Calculated properties

[hybrid DFT (HSE06)] monoclinic ZrO2 [P21/c], Al on Zr's site next to interstitial H, charge -1, spin 1/2, about C1 symmetry, nucleus: Zr with 7 O at 2.07 to 2.32 Å, 3.32 Å from the atom with the most spin (remark: hardly checked against measurements for such a metal; this charge is never the stable one; the orbital term is left out, and may be large; the isotropic part lacks core polarization): axial hyperfine parameter b of ⁹¹Zr (defined by A∥ = a + 2b) = -2.24 MHz